Simulation summary

With rSCAN, we obtain for the (112̄0) surface plane of NaBiS₂ (sodium bismuth sulfide) (R3̄m, #166) (8.1 Å thick) an electron affinity of 2.85 eV.

With HSE06@PBE, we obtain for a sheet of HfSn₂SSe₅ (Cm, #8) (number of layers: 1) (remark: doubtful) an electron affinity of 5.34 eV.